Calculated properties

zincite (zinc oxide), nitrogen interstitial defect, charge +3, atom: Zn with 4 O at 1.84 to 2.16 Å and 1 Zn at 2.75 Å, 2.6 Å from the defect by HSE06 ΔSCF on r2SCAN geometries (remark: such values missed their lab check, which had only other elements; metastable, as the same atoms form a lower defect) -> Zn 2p core-level shift (CLS) referenced to the ideal bulk crystal 2.51 eV
amorphous In-Ga-Zn oxide (In:Ga:Zn = 1:3:6), Zn atom (neighbours O at 1.98, 2.00 and 2.05 Å; H at 1.62 Å; nearest metal Zn at 3.00 Å; 1.62 Å from the defect) at an O vacancy holding one H (charge -1; as H on metal; the missing O was bonded to 1 Ga and 2 Zn; nearest metals Ga at 1.5 Å, Zn at 1.7 Å, Zn at 1.8 Å, Zn at 2.7 Å and Ga at 3.3 Å) by LAK ΔSCF on r2SCAN geometries (remark: not checked against measurements; a learned potential made the glass; metals trap two of the electrons, and in HSE06 such forms are almost never as stable as charge +1; without the cell's charged background, about 0.2 eV higher per unit of positive charge) -> Zn 2p chemical shift in binding energy, referenced to the average of all Zn sites in the defect-free film -0.09 eV
InGaZnO4 (IGZO) (P2/m), gallium-on-zinc antisite, Ga and Zn ordered in rows, charge +1, atom: Zn with 5 O at 1.95 to 2.42 Å, 3.3 Å from the defect by r2SCAN ΔSCF (remark: such values missed their lab check, which had only other elements) -> Zn 2p core-level shift (CLS) referenced to the ideal bulk crystal 0.46 eV, initial-state Zn 2p binding-energy shift with respect to the pristine crystal 0.47 eV, core-hole screening component of the zinc 2p XPS chemical shift vs. the defect-free crystal -0.01 eV
amorphous In-Zn oxide (In:Zn = 1:5), Zn atom (neighbours O at 1.91, 1.92 and 1.94 Å; nearest metal Zn at 2.99 Å; 2.37 Å from the defect) at an O vacancy (charge +2; the missing O was bonded to 4 Zn; nearest metals Zn at 2.0 Å, Zn at 2.4 Å, Zn at 2.4 Å, Zn at 2.5 Å and Zn at 3.2 Å) by LAK ΔSCF on r2SCAN geometries (remark: not checked against measurements; a learned potential made the glass; includes a lasting rearrangement of the glass; without the cell's charged background, about 0.2 eV higher per unit of positive charge) -> Zn 2p chemical shift in binding energy, referenced to the average of all Zn sites in the defect-free film 0.84 eV